First-principles data

[r2SCAN+rVV10] amorphous Si3N4 with 4.3 NH2 and 4.3 NH per nm², full inhibitor layer of dichlorodimethylsilane (bound by SiMe2Cl2 + H* → SiC2H6Cl* + HCl), 1.16 nm² cell, 2.6 molecules per nm² (remark: one patch of a glass that a learned potential made; the slab has a lower form): diameter of the largest hole left once the weakest-bound molecule is removed = 4.8 Å, fraction of surface area covered by the molecules' vdW spheres = 0.76, maximum pinhole diameter = 4.3 Å, average height of each molecule's highest atom above the surface = 3.3 Å
[r2SCAN+rVV10] GaN(0001), with three F for every four top Ga atoms, 1.40 nm² cell (remark: the polar slab has an unscreened field): highest occupied state of the slab relative to the vacuum level = -8.17 eV, E_CBM − E_vac of the slab = -5.71 eV